DFT results

transition-state theory on RPBE//r²SCAN+rVV10 predicts that the reaction CH3* + H* → CH4(g) (recombinative desorption) at two top atoms that surface each other across a trough (Ge-CH3 and Ge-H) on Si(110) with H termination away from the reaction site (1.25 nm² cell) (remark: r2SCAN+rVV10 missed its lab check on barriers; a state with two lone dangling bonds may have a lower, spin-polarized form) has a log10 of the rate coefficient in s⁻¹ for crossing the barrier from the path's starting point at 400 °C of -2.9, a log10 of the rate coefficient in s⁻¹ for crossing the barrier from the path's starting point at 600 °C of 0.8, a log10 of the rate coefficient in s⁻¹ for crossing the barrier from the path's starting point at 800 °C of 3.1 and a log10 of the rate coefficient in s⁻¹ for crossing the barrier from the path's starting point at 1000 °C of 4.7.

transition-state theory on rev-vdW-DF2//r²SCAN+rVV10 predicts that the reaction SiH2Cl* → SiHCl* + H* (decomposition of an adsorbed fragment; the group's H moves to a surface Si atom that is three or more bonds from its site, and its Si atom bonds to a surface Si atom that is two bonds from its site) at the two atoms of one dimer (Si-SiH2Cl and Si-Cl) on otherwise clean Si(001)-2×1 with an in-plane strain of +3.0% (2.51 nm² cell) (remark: r2SCAN+rVV10 missed its lab check on barriers; a bare dimer is flat rather than buckled in some state; a lower path may exist; on this stretched face a flat dimer may be lower) has a log10 of k in 1/s for the activated step at a temperature of 400 °C of 4.0, a log10 of k in 1/s for the activated step at a temperature of 600 °C of 6.1, a log10 of k in 1/s for the activated step at a temperature of 800 °C of 7.4 and a log10 of k in 1/s for the activated step at a temperature of 1000 °C of 8.4.

transition-state theory on HSE06-D3(BJ)//r²SCAN+rVV10 gives the etch step (*NH)3SiF + HF(g) + H2O(g) → (*NH)2SiF2 + *NH2 + H2O(g) (HF breaking the Si-N back bond, with H2O as the proton's relay; NH in place of three of the site's O neighbours) on hydroxylated α-cristobalite SiO₂(101) surface with a single-silanol density of 4.9 OH/nm² (1.63 nm² cell) (remark: r2SCAN+rVV10 missed its lab check on barriers; a lower path may exist) a log10 of the rate constant (s⁻¹) from the adsorbed state at 25 °C of -11.3, a log10 of the rate constant (s⁻¹) from the adsorbed state at 250 °C of -1.6 and a log10 of the rate constant (s⁻¹) from the adsorbed state at 600 °C of 3.5.